DFT results

TiN(111) capped by 1 ML O in the next-layer N positions, with one in three O bearing H, WF6 adsorbed, supercell area of 0.93 nm² | optB88-vdW//r²SCAN+rVV10 (remark: not checked against measurements; crowded by its periodic images; the adsorbed molecule is an ion) | molecular adsorption energy (negative if bound): -0.92 eV